DFT results

formula; system; functional; remark; oxygen K-edge photoabsorption onset (defined by σ reaching 0.25 Mb) [eV]; E_centroid (O K-edge XAS, 528–548 eV) [eV]; energy position of peak 1 of 2 in the O K-edge X-ray absorption near-edge structure [eV]; O K-edge XAS peak position (peak 2 of 2) [eV]
InGaZnO4 quenched into the amorphous state at 3 K ps⁻¹; O atom (neighbours In at 2.07 Å (which has 6 O), In at 2.10 Å (5 O), In at 2.18 Å (5 O)), defect-free, quenched sample 2, 1 eV broadening, energy scale calibrated to ZnO's measured peak; LAK with a full core hole on r²SCAN geometries; "such values missed their lab check; a learned potential made the glass"; 531.40; 537.77; 533.0; 535.8